Computed values

CCSD(T)//ωB97X-D3(BJ) run on gas-phase dissociative electron attachment e⁻ + SiMeBr → SiMe + Br⁻ (remark: not checked against measurements) finished: thermochemical threshold energy at 0 K = 0.54 eV
rev-vdW-DF2 on r2SCAN+rVV10 geometries run on amorphous Si46N32C26H28 (SiCN:H, [H] = 21 at.%), reaction Si-H + HF → Si-F + H2 of one molecule with one Si-H bond, at one 1.49 Å bond picked as typical, with the attacked Si bonded to H at 1.49, N at 1.80, C at 1.88 and C at 1.96 Å, and the leaving H to 1 Si (remark: the same calculation in r2SCAN+rVV10 missed its lab check on reaction energies; the glass is a bond-switching model; this glass's gap and easiest reactions may be those of defects) finished: reaction energy (from the free gas and the empty glass, with the by-product removed to the gas, negative if favourable) = -1.41 eV
optB88-vdW//rev-vdW-DF2 run on adsorbed NH3 on Si-terminated NiSi2(111) (remark: the same calculation in rev-vdW-DF2 missed its lab check) finished: adsorption energy (negative if bound) = -0.75 eV
DFT (PBEsol) run on Ta- and N-doped o-ZrO2 (Pca2₁), Ta on 3.12% of cation sites and N on 1.56% of anion sites, zero pressure, single Zr31TaO63N SQS realization, uniform (no nucleation or domain walls) switching through the tetragonal phase (remark: not checked against measurements) finished: switching barrier = 42.1 meV per formula unit, energy of the reversed state relative to the start, with the dopants left in place = 0.2 meV per formula unit, spontaneous polarization (half the charge switched along c) = 54.4 μC/cm²